HSE06 on r²SCAN geometries gives an interstitial Cd atom in fluorinated silicate glass (SiOF) containing 7% F (E<sub>F</sub> − E<sub>VBM</sub> = E<sub>g</sub>/2) (remark: not checked against measurements; the glass is a bond-switching model; no lower charge was tried) a most stable charge state of 0.00 e.

DD-PBE0 on r²SCAN geometries predicts that Rh_i in amorphous HfO<sub>2</sub> (E<sub>F</sub> − E<sub>VBM</sub> = E<sub>g</sub>/2) (remark: not checked against measurements; a learned potential made the glass) has a most stable charge state of 1 e.

HSE06 on r²SCAN geometries predicts that Zn interstitial at the 90° Shockley partial dislocation in Si [Fd-3m] (Burgers vector 1/6⟨112⟩, line along ⟨110⟩, glide plane (111), core structure: glide set, with the double-period reconstruction, one defect per 15.4 Å of line) (remark: not checked against measurements) has a most stable charge state (at the core, Fermi level at mid-gap) of 0.00 e, a most stable charge state (in the bulk, Fermi level at mid-gap) of 1 e, a transition level above the bulk valence band (+2/+1, at the core) of 0.12 eV, a transition level above the bulk valence band (+1/0, at the core) of 0.30 eV, a transition level above the bulk valence band (+2/+1, in the bulk) of 0.34 eV and a transition level above the bulk valence band (+1/0, in the bulk) of 0.74 eV.

PBEsol on r²SCAN geometries gives a-SiO<sub>2</sub> with one OH per six Si and one extra Mg atom (E<sub>F</sub> − E<sub>VBM</sub> = E<sub>g</sub>/2) (remark: not checked against measurements; the glass is a bond-switching model) a most stable charge state of 2 e.

r²SCAN+rVV10 on r²SCAN geometries gives one excess Cu atom in hydrogenated a-SiCN at 21 at.% H (E<sub>F</sub> − E<sub>VBM</sub> = E<sub>g</sub>/2) (remark: not checked against measurements; the glass is a bond-switching model; charge or spin leaves the guest in some cells; the guest binds to a flaw of the glass in some cells) a most stable charge state of 0.00 e.

PBEsol on r²SCAN geometries predicts that a-C:H (36% H) containing one added Na atom (E<sub>F</sub> − E<sub>VBM</sub> = E<sub>g</sub>/2) (remark: not checked against measurements; the glass is a bond-switching model) has a most stable charge state of 1 e.

PBEsol on r²SCAN geometries predicts that an extra K atom in fluorosilicate glass (SiOF) with 7% F (Fermi level at mid-gap) (remark: not checked against measurements; the glass is a bond-switching model) has a most stable charge state of 1 e.

DD-PBE0 on r²SCAN geometries predicts that an additional Co atom dissolved in a-SiC:H (42% H) (E<sub>F</sub> − E<sub>VBM</sub> = E<sub>g</sub>/2) (remark: not checked against measurements; the glass is a bond-switching model) has a most stable charge state of 0.00 e.

r²SCAN+rVV10 on r²SCAN geometries predicts that an extra Sb atom in organosilicate glass (SiCOH) with one methyl group to each Si (Fermi level at mid-gap) (remark: not checked against measurements; the glass is a bond-switching model) has a most stable charge state of 0.00 e.

PBEsol on r²SCAN geometries gives an extra Mg atom in fluorosilicate glass (SiOF) with 7% F (Fermi level at mid-gap) (remark: not checked against measurements; the glass is a bond-switching model) a most stable charge state of 2 e.

HSE06 on r²SCAN geometries gives an added La atom in a-SiN:H (H content 20 at.%) (E<sub>F</sub> − E<sub>VBM</sub> = E<sub>g</sub>/2) (remark: not checked against measurements; the glass is a bond-switching model; the guest binds to a flaw of the glass in some cells) a most stable charge state of 1 e.

HSE06 on r²SCAN geometries gives an extra Ru atom in amorphous sp²-bonded BN (E<sub>F</sub> − E<sub>VBM</sub> = E<sub>g</sub>/2) (remark: not checked against measurements; the glass is a bond-switching model) a most stable charge state of 0.00 e.

PBEsol on r²SCAN geometries predicts that a-SiOC with 9% C and no H, with a single Ca interstitial (E<sub>F</sub> − E<sub>VBM</sub> = E<sub>g</sub>/2) (remark: not checked against measurements; the glass is a bond-switching model) has a most stable charge state of 2 e.

PBEsol on r²SCAN geometries gives an extra Sr atom in amorphous InGaZnO4 (Fermi level at mid-gap) (remark: not checked against measurements; a learned potential made the glass) a most stable charge state of 2 e.

r²SCAN+rVV10 on r²SCAN geometries gives K_i in amorphous MgSiO<sub>3</sub> (E<sub>F</sub> − E<sub>VBM</sub> = E<sub>g</sub>/2) (remark: not checked against measurements; a learned potential made the glass) a most stable charge state of 1 e.

HSE06 on r²SCAN geometries predicts that a single Na interstitial in silicon-rich amorphous SiN:H with 13% H content (E<sub>F</sub> − E<sub>VBM</sub> = E<sub>g</sub>/2) (remark: not checked against measurements; the glass is a bond-switching model) has a most stable charge state of 1 e.

DD-PBE0 on r²SCAN geometries predicts that an extra Zn atom in amorphous In2O3 (Fermi level at mid-gap) (remark: not checked against measurements; a learned potential made the glass) has a most stable charge state of 2 e.

DD-PBE0 on r²SCAN geometries predicts that Ru_i in amorphous Al<sub>3</sub>O<sub>3</sub>N (E<sub>F</sub> − E<sub>VBM</sub> = E<sub>g</sub>/2) (remark: not checked against measurements; a learned potential made the glass) has a most stable charge state of 2 e.

DD-PBE0 on r²SCAN geometries predicts that amorphous SiOₓ (x = 1.5) containing one interstitial La atom (E<sub>F</sub> − E<sub>VBM</sub> = E<sub>g</sub>/2) (remark: not checked against measurements; the glass is a bond-switching model) has a most stable charge state of 1 e.

DD-PBE0 on r²SCAN geometries predicts that an interstitial Ga atom in organosilicate glass (SiCOH) with a single methyl group per Si (E<sub>F</sub> − E<sub>VBM</sub> = E<sub>g</sub>/2) (remark: not checked against measurements; the glass is a bond-switching model) has a most stable charge state of 1 e.

PBEsol on r²SCAN geometries gives Li_i in amorphous ZrSiO<sub>4</sub> (E<sub>F</sub> − E<sub>VBM</sub> = E<sub>g</sub>/2) (remark: not checked against measurements; a learned potential made the glass) a most stable charge state of 1 e.

r²SCAN predicts that Mo_i in amorphous AlN (E<sub>F</sub> − E<sub>VBM</sub> = E<sub>g</sub>/2) (remark: not checked against measurements; a learned potential made the glass) has a most stable charge state of 1 e.

PBEsol on r²SCAN geometries gives Al_i in amorphous Ta<sub>3</sub>N<sub>5</sub> (E<sub>F</sub> − E<sub>VBM</sub> = E<sub>g</sub>/2) (remark: not checked against measurements; a learned potential made the glass) a most stable charge state of 3 e.

PBEsol on r²SCAN geometries predicts that an extra Zn atom in porous organosilicate dielectric (SiCOH) with 2 CH3 : 3 Si (E<sub>F</sub> − E<sub>VBM</sub> = E<sub>g</sub>/2) (remark: not checked against measurements; the glass is a bond-switching model; no lower charge was tried) has a most stable charge state of 0.00 e.